DFT results

Formula	Symmetry	System	Functional	Remark	Result
GeSi3	P-4m2	point defect Pt_Ge, ordered alloy	r²SCAN with HSE06 band edges	this method missed its lab check	highest stable charge 1 e
2H-MoTe2	P63/mmc	point defect Ru_Mo	DD-RSH-CAM	-	highest stable charge 1 e
wurtzite AlN	P63mc	Sr on Al's site	r²SCAN with HSE06 band edges	a further charge may be stable; this method missed its lab check	highest stable charge 0.00 e; lowest stable charge -1 e
α-Al2O3	R-3c	Cl on O's site	r²SCAN with HSE06 band edges	a further charge may be stable; this method missed its lab check	highest stable charge 1 e; lowest stable charge 0.00 e
rhombohedral BaTiO3	R3m	As on Ti's site	HSE06	this method missed its lab check	highest stable charge 1 e; lowest stable charge -1 e
anatase TiO2	I41/amd	point defect Ta_Ti	r²SCAN with HSE06 band edges	a further charge may be stable; this method missed its lab check	highest stable charge 1 e; lowest stable charge 0.00 e
AlSb	-	point defect Ni_Al	DD-RSH-CAM	this method missed its lab check	highest stable charge 0.00 e; lowest stable charge -1 e
sinoite (Si2ON2)	-	point defect Fe_i	r²SCAN with HSE06 band edges	a lower state may be missing; a further charge may be stable	highest stable charge 2 e; lowest stable charge -3 e
HfZrO4	P-1	point defect Zn_i, ordered alloy	DD-RSH-CAM	a further charge may be stable; a lower state may be missing; this method missed its lab check	highest stable charge 2 e; lowest stable charge 0.00 e
cubic Y2O3	-	point defect B_i	DD-RSH-CAM	a lower state may be missing; this method missed its lab check	highest stable charge 3 e; lowest stable charge -1 e
HfO2	P42/nmc	point defect As_O	HSE06	a further charge may be stable; not checked against measurements	highest stable charge 7 e; lowest stable charge -1 e
zinc-blende BP	F-43m	C on P's site	HSE06	not checked against measurements	highest stable charge 0.00 e; lowest stable charge -1 e
rutile GeO2	P42/mnm	point defect Mg_i	r²SCAN with HSE06 band edges	a further charge may be stable; a lower state may be missing	highest stable charge 2 e; lowest stable charge 0.00 e
tetragonal PbTiO3	P4mm	interstitial Mo	r²SCAN with HSE06 band edges	a lower state may be missing; a further charge may be stable	highest stable charge 6 e; lowest stable charge 2 e
A-La2O3	-	point defect Ti_La	DD-RSH-CAM	a further charge may be stable; this method missed its lab check	highest stable charge 1 e
cubic CeO2	-	point defect Cu_i	HSE06	a lower state may be missing; a further charge may be stable; this method missed its lab check	highest stable charge 3 e; lowest stable charge 0.00 e